First-principles data

compound  space group  system  method  remark  result
tetragonal FeW2B2  P4/mbm  Ni substituting for Fe, on 1 of 6 sublattice sites  r²SCAN  -  substitution energy -0.02 eV
Sc3Cu3SiGe2  P-62m  (10-10) surface, 16.7 Å film  HSE  -  calculated band gap 0.00 eV
tetragonal Cu2Ce2Mg  P4/mbm  -  HSE  -  density of states within about 0.4 eV of the Fermi level 0.696 states/eV per atom; spin polarisation near the Fermi level 4.61 %; largest spin moment on one atom 1.050 μB
monoclinic diindium pentatelluride  C2/m  two-dimensional crystal, 1L  mTASK  -  calculated smallest direct gap 2.044 eV
monoclinic Zn3MgSe2TeS  Cm  -  PBEsol+D3  -  hole mass (harmonic mean over directions) 0.300 m_e; energy of mixing from MgZn3Se2Te2 and MgZn3Se2S2 in the Cmm2 structure 14.98 meV/atom
monazite-type lead selenate(001) surface  -  t_film = 10.5 Å  r²SCAN  -  electron affinity 3.76 eV
trigonal Ga6Ni2Co  P-3m1  neutral He at an interstitial site, 36-atom supercell, elemental reference states  r2SCAN+rVV10  doubtful: the cell's symmetry or starting geometry may have kept it from a lower structure  defect formation energy 3.38 eV
hexagonal Ir3LuB2  P6/mmm  neutral vacancy on the Lu sublattice, cell size N_atoms = 36  HSE  -  density of states within about 0.4 eV of the Fermi level 0.281 states/eV per atom